Calculated properties

[RPBE] theta-TaN [P-6m2], Ni on Ta's site next to a vacancy of Ta, in the lowest form on its migration path (remark: a rival form or path lies close; not checked against measurements): lowest eigenvalue of the elastic dipole tensor (positive for lattice expansion) = -16.4 eV, P2, elastic dipole tensor eigenvalue with P1 ≤ P2 ≤ P3 (positive for expansion) = -3.8 eV, highest principal component of the elastic dipole tensor, P_max (positive for expansion of the host) = -3.8 eV
[r2SCAN on r2SCAN+rVV10 geometries] amorphous Si40C44H60 (SiC:H, [H] = 42 at.%), reaction Si-CH3 + HBr → Si-Br + CH4 of one molecule with one Si-CH3 bond, minimum over the sampled bonds of this type (remark: barely checked against measurements; the glass is a bond-switching model; probably about 0.2 eV too low, to judge by coupled cluster on molecules; a higher saddle may lie on the way): energy of the activated complex relative to the free gas and the bare glass = 1.09 eV
[PBEsol on r2SCAN geometries] hafnium interstitial in amorphous Ni55W45, initially placed in the largest voids and relaxed, averaged over sites (remark: the same calculation in r2SCAN missed its lab check; a learned potential made the glass; single hops understate the barrier to diffusion): migration barrier of the lowest-energy single hop, relative to its starting site = 2.85 eV
[r2SCAN+rVV10//rev-vdW-DF2] reaction SiH2I2* → SiHI2* + H* on Si-terminated IrSi(011) (axes b < a < c) precovered with 2.5 CH2CHCH2 per nm², surface cell area 1.57 nm² (remark: the same calculation in rev-vdW-DF2 missed its lab check on clean surfaces' barriers; it binds differently on the clean surface): TS energy shift, covered minus clean surface, gas-referenced = 0.65 eV